Simulation summary

grain boundary diffusion of N along the Σ5 (210)[001] symmetric tilt grain boundary in fcc Cu by DFT-PBEsol (remark: the same calculation in r2SCAN missed its lab check) => energy of substitutional N relative to the lowest-energy N configuration there 0.36 eV, energy of the N interstitial relative to the lowest-energy N configuration there 0.00 eV